Simulation summary

α-cristobalite SiO₂(101) slab bearing 4.9 single silanols (≡Si-OH) per square nanometer of surface, band of the torsion of OH bonded to Si (one mode per cell) at the reacting site before the step O-Hf(OMe)3* → O-HfH(OMe)2* + H2C=O (earlier: Hf(OMe)4 monomer binds at O-H and loses OMe as MeOH), A_cell = 1.6 nm²
functional: PBEsol
remark: such values missed their lab check in r2SCAN+rVV10
harmonic frequency ω: 766 cm-1

HfO₂(1̄11) (monoclinic, hydroxylated, terminal OH 2.3/nm², bridging OH 2.3/nm²), band of the antisymmetric deformation of CH3 bonded to C (2 modes per cell) at the reacting site after the step O-H* + Ru(EtCp)(dmpd) → O-Ru(EtCp)* + Hdmpd (dmpd = 2,4-dimethylpentadienyl), A_cell = 1.3 nm²
functional: PBEsol
remark: such values missed their lab check in r2SCAN+rVV10; the product may have lower forms
intensity-weighted mean harmonic frequency: 1422 cm-1

bare (110)-oriented Mo, band of the skeletal bend at CH bonded to two C and two Mo (mixed with the bend of CH bonded to two C and two Mo; the higher in wavenumber of 2 such; one mode per cell) at the reacting site before the step C5H5* → C5H4* + H* (earlier: Cp is adsorbed alone), A_cell = 1.1 nm²
functional: r2SCAN+rVV10
remark: such values missed their lab check in r2SCAN+rVV10
harmonic frequency ω: 726 cm-1
harmonic band position after H → D exchange: 700 cm-1

gallium(III) nitride, B_Ga–S_N pair, charge +1, Cs symmetry, local vibrational mode: the 7th highest of 8, mostly of atoms other than the defect's B, in a phonon gap
functional: r²SCAN
remark: its lab check passed, but had no case like this
harmonic frequency ω: 396 cm-1
mode wavenumber in the harmonic approximation (defect B as B-10 rather than B-11): 397 cm-1
harmonic vibrational wavenumber after ³²S → ³⁴S substitution of one S atom 2.09 Å from the B of the defect: 388 cm-1

β-Si₃N₄(0001) surface terminated with 6.0 NH₂ and 6.0 NH per nm², band of the wag of CH2 bonded to C and Ru (the higher in wavenumber of 2 such; one mode per cell) at the reacting site after the step Ru(dmbd)(CO)3 → Ru(dmbd)(CO)2* + CO (dmbd = 2,3-dimethylbutadiene), A_cell = 1.5 nm²
functional: rev-vdW-DF2
remark: such values missed their lab check in r2SCAN+rVV10; the product may have lower forms
harmonic frequency ω: 959 cm-1

bare (111)-oriented Ir, band of the rock of CH3 bonded to Ga (the 3rd highest in wavenumber of 3 such; one mode per cell) at the reacting site after the step GaMe3 → GaMe2* + Me*, A_cell = 1.0 nm²
functional: r2SCAN+rVV10
remark: such values missed their lab check in r2SCAN+rVV10; the product may have lower forms
harmonic frequency ω: 630 cm-1
harmonic band position after H → D exchange: 461 cm-1

H–Si(100)(2×1) with one Si–H bond per dimer atom, band of the skeletal bend at CH bonded to two C (the higher in wavenumber of 2 such; one mode per cell) at the reacting site after the step Si-H* + CoCp2 → Si-C5H5* + CoH(C5H5), A_cell = 1.2 nm²
functional: r2SCAN+rVV10
remark: the product may have lower forms
harmonic frequency ω: 832 cm-1

hafnium zirconate (Pc), W_Hf–Hᵢ pair, polar orthorhombic phase, Hf and Zr in alternate (001) planes, charge -2, C1 symmetry, local vibrational mode: the 2nd highest of 3
functional: PBEsol at r2SCAN's lattice
harmonic frequency ω: 1278 cm-1